DFT results

With r²SCAN molecular dynamics, we obtain for a PKA on the O sublattice of IGZO (InGaZnO$_{4}$) (layered, Ga/Zn ordered, cell edges b < a < c, bound to 2 Ga and 2 Zn, 182 atoms in the cell, 0 K, PKA direction [-0.03 -1 -0.16] (44° from the nearest bond direction), aimed 0.7 Å wide of the Ga atom 3.9 Å ahead) (remark: not checked against measurements) an E$_{stored}$ (relaxed defects, E$_{PKA}$ = 17.2 eV) of 6.19 eV.